We ran LAK on r2SCAN geometries on an O atom (bonded to 1 In, 1 Ga and 1 Zn; 1.66 Å from the defect) at interstitial H (charge +1; as a hydroxyl; nearest metals In at 2.4 Å, In at 2.7 Å, Zn at 2.8 Å, Ga at 2.8 Å and In at 2.9 Å) in amorphous InGaZnO4 (remark: such values missed their lab check; a learned potential made the glass) and found that its C_Q(¹⁷O) is -2.94 MHz.